Computed values

| Compound | Space group | Case | Functional | Remark | Threshold defect concentration (lowering the lattice thermal conductivity at 300 K by 10%) [cm⁻³] | Threshold defect concentration (lowering the lattice thermal conductivity at 300 K by 50%) [cm⁻³] |
|---|---|---|---|---|---|---|
| diamond cubic Si | Fd-3m | Sr on Si's site, charge +1, 1 unpaired electron, Sr relaxed off the site, no free-carrier scattering | HSE06 (partly with r2SCAN force constants) + T-matrix and Boltzmann transport | the same calculation in r2SCAN missed its lab check on dopants that give free carriers; leaves out scattering by the defect's spin or reorientation; rough, as its spin state depends on the k-points; rough, as an atom is too loosely held to be harmonic | 1.3e+18 | 2.4e+19 |